First-principles data

Crystal, Case, Theory, Remark, "Core-level Cu 2p3/2 binding energy (from the Fermi level, calibrated to one measured line) [eV]", Core-level Cu 2p3/2 binding-energy shift (relative to the substrate's own line) [eV]
bare Cu(111), "surface Cu atom (bonded to H and 9 Cu; level with the adsorbate-free surface's top heavy atom; one of 3 alike) beside the adsorbed product of the step Me* → CH2* + H* (earlier: Me is adsorbed alone), coverage 1.14 per nm²", RPBE ΔSCF on r²SCAN+rVV10 geometries, the product may have lower forms, 932.70, -0.11